{"compound": "NaAgAl2F8", "space_group": "Amm2", "method": "r2SCAN", "volume per atom [Å³ per atom]": 12.3}
{"compound": "WNiP", "space_group": "P-62m", "method": "r2SCAN", "net magnetization [μB per atom]": 0.00}